DFT results

formula, system, theory, remark, log10 of the forward rate constant from the adsorbed state (s⁻¹) at 250 °C
a-SiO2 with a surface OH coverage of 4.1 per nm², "reaction O-H* + HfCp(NMe2)3 → O-Hf(C5H5)(NMe2)2* + HNMe2 (HfCp(NMe2)3 = (cyclopentadienyl)tris(dimethylamido)hafnium) at a full inhibitor layer of methanesulfonic acid (bound by MeSO3H + OH* → CH3SO3* + H2O; 3.4 per nm²), 1.45 nm² cell, gas at 10 Pa", transition-state theory on ωB97M-V//r2SCAN+rVV10, "not checked against measurements; from a constrained structure, not a true saddle; one patch of a glass that a learned potential made; the slab has a lower form; with estimated vibrations", -8.5